Computed values

Crystal & Case & Theory & Remark & Result \\
\hline
polar o-phase (Pca21) HfO2 (111) film with 5 layers of metal ions and vacuum on both sides & polar axis [001], HF-covered surfaces (4 HF/45 Å² each) & r2SCAN+rVV10 & not checked against measurements & mean bond length of F bound to 1 cation (at the polarization's negative face) 1.96 Å; mean Bader charge of F bound to 1 cation (at the polarization's negative face) -0.73 e; mean bond length of F bound to 2 cations (at the polarization's negative face) 2.11 Å; mean Bader charge of F bound to 2 cations (at the polarization's negative face) -0.75 e; mean bond length of O bound to 3 cations (at the polarization's negative face) 2.09 Å; mean Bader charge of O bound to 3 cations (at the polarization's negative face) -1.30 e \\
polar o-phase (Pca21) Hf0.5Zr0.5O2 (011) film with 8 layers of metal ions and vacuum on both sides & polarization along the c axis, alternating Hf/Zr layers, coverage of 3 HF per 37 Å² on each surface & r2SCAN+rVV10 & not checked against measurements & mean bond length of F bound to 1 cation (at the polarization's positive face) 2.01 Å; mean Bader charge of F bound to 1 cation (at the polarization's positive face) -0.75 e; mean bond length of F bound to 2 cations (at the polarization's positive face) 2.17 Å; mean Bader charge of F bound to 2 cations (at the polarization's positive face) -0.80 e; mean bond length of O bound to 3 cations (at the polarization's positive face) 2.08 Å; mean Bader charge of O bound to 3 cations (at the polarization's positive face) -1.30 e \\
isolated slab with 8 metal-atom layers built from bulk P42/nmc ZrO2 in the (100) orientation & indexed in a 3.6 × 3.6 × 5.2 Å basis, double-sided HF adsorption, 1 per side per 37 Å² cell & r2SCAN+rVV10 & not checked against measurements & mean bond length of F bound to 1 cation (at the surface) 1.93 Å; mean Bader charge of F bound to 1 cation (at the surface) -0.72 e; mean bond length of O bound to 3 cations (at the surface) 2.11 Å; mean Bader charge of O bound to 3 cations (at the surface) -1.31 e; mean bond length of OH bound to 2 cations (at the surface) 2.25 Å; mean Bader charge of OH bound to 2 cations (at the surface) -0.71 e \\